Calculated properties

When an O atom (bonded to 2 In and 1 Ga; 3.15 Å from the defect) at an O vacancy (charge 0; the missing O was bonded to 2 In and 2 Ga; nearest metals Ga at 1.7 Å, In at 1.9 Å, Ga at 2.6 Å, In at 2.7 Å and Ga at 3.6 Å) in In-Ga-Zn oxide (amorphous, 2:3:1 metal atomic ratio) is calculated with HSE06 on r2SCAN geometries (remark: such values missed their lab check; a learned potential made the glass), the oxygen-17 quadrupolar coupling C_Q is 5.11 MHz. When an O atom (bonded to 1 In, 1 Ga and 1 Zn; 2.87 Å from the defect) at interstitial H (charge -1; as H on metal; nearest metals Ga at 1.7 Å, Ga at 1.8 Å, Ga at 2.7 Å, Ga at 2.9 Å and Zn at 3.2 Å) in In-Ga-Zn oxide (amorphous, 1:4:1 metal atomic ratio) is calculated with HSE06 on r2SCAN geometries (remark: such values missed their lab check; a learned potential made the glass; usually not the lowest form at this charge), the oxygen-17 quadrupolar coupling C_Q is 5.31 MHz. When an O atom (bonded to 2 In and 2 Ga; 2.89 Å from the defect) at an O vacancy (charge +2; the missing O was bonded to 1 In and 3 Ga; nearest metals Ga at 1.8 Å, Ga at 2.3 Å, In at 2.8 Å, Ga at 3.2 Å and Ga at 3.5 Å) in In-Ga-O in the amorphous phase (In:Ga at. ratio 1:2) is calculated with HSE06 on r2SCAN geometries (remark: such values missed their lab check; a learned potential made the glass), the oxygen-17 quadrupolar coupling C_Q is 3.37 MHz. When an O atom (bonded to 3 In; 2.49 Å from the defect) at an O vacancy holding two H (charge 0; as two H on metals; the missing O was bonded to 3 In and 1 Ga; nearest metals Ga at 2.1 Å, In at 2.2 Å, In at 2.2 Å, In at 2.3 Å and In at 3.6 Å) in In-Ga-O in the amorphous phase (In:Ga at. ratio 3:1) is calculated with HSE06 on r2SCAN geometries (remark: such values missed their lab check; a learned potential made the glass), the oxygen-17 quadrupolar coupling C_Q is 4.83 MHz.